| formula | symmetry | system | method | remark | ²⁹Si HFC Axx (principal value of smallest magnitude) [MHz] | intermediate-magnitude principal value of the ²⁹Si hyperfine tensor [MHz] | silicon-29 hyperfine interaction along the principal axis of strongest coupling [MHz] |
|---|---|---|---|---|---|---|---|
| diamond cubic Si | No. 227 | Sb_Si-Au_Si pair, charge 0, spin 1, about C3v symmetry, nucleus: Si with 3 Si at 2.33 to 2.35 Å and 1 Sb at 2.53 Å, 4.17 Å from the atom with the most spin, mean of 3 alike | HSE06 | the ground state is unsure; the isotropic part lacks core polarization | -0.95 | -0.99 | -4.53 |